Simulation summary

Task: estimate the r²SCAN+U result for MgVO2 (C2/m).
Answer: formation energy from the elements -2.55 eV atom⁻¹

Q: What does r2SCAN meta-GGA give for the iron indium silicide FeIn2Si (P4/nmm, No. 129)?
A: The formation energy from the elements is -0.10 eV atom⁻¹.